Computed values

MnFe3N4 (space group P-43m) / PET-OMat-S (machine-learned potential) / lowest Γ-point phonon frequency excluding acoustic modes (imaginary reported as negative): 153.2 cm-1
BeCdSeTe (space group P3m1) / GGA-PBEsol / lowest Γ-point phonon frequency excluding acoustic modes (imaginary reported as negative): 48.31 cm-1
BaLa2SnO6 (space group R-3) / SG4 / lowest Γ-point phonon frequency excluding acoustic modes (imaginary reported as negative): 78.39 cm-1 / ⟨ε_∞⟩: 4.303 / n_avg (long-wavelength limit, mean over directions): 2.074 / double refraction (n_e − n_o): -0.098
cubic BZO, under biaxial strain of -1% in the (110) plane / GGA-PBEsol / lowest Γ-point phonon frequency excluding acoustic modes (imaginary reported as negative): 82.05 cm-1 / ⟨ε_∞⟩: 4.935 / n_avg (long-wavelength limit, mean over directions): 2.221 [experimental value: unstrained BaZrO3 (Pm-3m): electronic permittivity 4]
Ti5Pb3 (space group Cmmm) / PET-OMat-S (machine-learned potential) / lowest Γ-point phonon frequency excluding acoustic modes (imaginary reported as negative): 15.06 cm-1
CrAl4 (space group I4/m) / HSE / lowest Γ-point phonon frequency excluding acoustic modes (imaginary reported as negative): 223.7 cm-1
CaPdO3 (space group P63mc) / PET-OMAD-S (machine-learned potential) / lowest Γ-point phonon frequency excluding acoustic modes (imaginary reported as negative): -212.0 cm-1
SrAg2S2 (space group P-3m1) / GGA-PBEsol / lowest Γ-point phonon frequency excluding acoustic modes (imaginary reported as negative): 63.83 cm-1
Ag8Zr (space group I4/mmm) / SevenNet-l3i5 (machine-learned potential) / lowest Γ-point phonon frequency excluding acoustic modes (imaginary reported as negative): 68.34 cm-1
Rb2AsGeH (space group P21/m) / GGA-PBEsol / lowest Γ-point phonon frequency excluding acoustic modes (imaginary reported as negative): 39.27 cm-1
AuIn2SnBi (space group P3m1) / PET-OMat-S (machine-learned potential) / lowest Γ-point phonon frequency excluding acoustic modes (imaginary reported as negative): 46.59 cm-1
Cu2TeSe6 (space group P-31m) / r²SCAN / lowest Γ-point phonon frequency excluding acoustic modes (imaginary reported as negative): 37.99 cm-1